DFT results

Cr4Al11 (space group P-1), +3.6% uniaxial strain along [100], other dimensions held by MACE-MPA-0 (machine-learned potential) -> elastic strain energy 11.10 meV/atom, stress along the uniaxial loading direction (positive for tension) 6.442 GPa
AlPt2Pd4La2 (space group No. 12), +2.4% strain applied along the [001] axis by CHGNet 0.3.0 (machine-learned potential) -> elastic strain energy 2.540 meV/atom, stress along the uniaxial loading direction (positive for tension) 1.809 GPa
Cu3Co3Fe2 (space group No. 115), -2% strain applied along the [110] axis by PET-OMat-S (machine-learned potential) -> elastic strain energy 2.934 meV/atom, stress along the uniaxial loading direction (positive for tension) -4.257 GPa
MoTiNbS6 (space group No. 156), (0001) in-plane biaxial strain of +2%, no out-of-plane cell relaxation by r²SCAN+D3(BJ) -> elastic strain energy 11.59 meV/atom, ⟨σ_∥⟩ (tension positive) 4.801 GPa